Calculated properties

Q: What does vdW-DF3-opt2 give for NbTiVW in F-43m, cubic?
A: The near-Fermi-level density of states (DOS, window half-width ≈ 0.2 eV) is 1.657 states/eV per atom, the average Fermi velocity is 3.864 10⁵ m/s, the Hill-averaged shear modulus G_H is 47.15 GPa, the E_VRH is 130.7 GPa, the elastic tensor component C11 is 272.1 GPa and the elastic tensor component C12 is 150.3 GPa.

Q: What does DFT (PBEsol) give for AlIrMnPt in F-43m, cubic?
A: The near-Fermi-level density of states (DOS, window half-width ≈ 0.2 eV) is 0.553 states/eV per atom, the average Fermi velocity is 3.952 10⁵ m/s, the near-E_F spin polarization is -30.06 % and the maximum atom-resolved spin moment is 3.677 μB.

Task: estimate the DFT (PBEsol) result for AsBi3Nb3Ta in Pmm2, orthorhombic.
Answer: near-Fermi-level density of states (DOS, window half-width ≈ 0.2 eV) 0.279 states/eV per atom, Hill-averaged shear modulus G_H 55.98 GPa, E_VRH 147.2 GPa, Hill-averaged Poisson ratio 0.315, longitudinal wave velocity of the polycrystalline aggregate 4.262 km/s and transverse elastic wave velocity in the polycrystal 2.215 km/s

Task: estimate the DFT (PBEsol) result for IrPd in P4/mmm, tetragonal.
Answer: near-Fermi-level density of states (DOS, window half-width ≈ 0.2 eV) 1.207 states/eV per atom, average Fermi velocity 4.131 10⁵ m/s, Hill-averaged shear modulus G_H 132.1 GPa, E_VRH 344.6 GPa, elastic tensor component C11 482.2 GPa and elastic tensor component C12 178.6 GPa

Q: What does optB86b-vdW give for Ba2PbSiZn2 in P-6m2, hexagonal?
A: The near-Fermi-level density of states (DOS, window half-width ≈ 0.2 eV) is 0.343 states/eV per atom.

Q: What does HSE06 hybrid DFT give for TiV2CN2 in P-3m1?
A: The near-Fermi-level density of states (DOS, window half-width ≈ 0.2 eV) is 0.392 states/eV per atom, the Hill-averaged shear modulus G_H is 208.2 GPa, the E_VRH is 512.9 GPa, the elastic tensor component C11 is 582.9 GPa, the elastic tensor component C12 is 160.4 GPa and the elastic tensor component C13 is 202.8 GPa.

Q: What does DFT (PBEsol) give for AsAuSr in P-6m2, hexagonal (in the SrAuP lattice)?
A: The near-Fermi-level density of states (DOS, window half-width ≈ 0.2 eV) is 0.253 states/eV per atom.

Q: What does r2SCAN+rVV10 give for Ni3PdSi4 in Amm2, orthorhombic?
A: The near-Fermi-level density of states (DOS, window half-width ≈ 0.2 eV) is 0.252 states/eV per atom.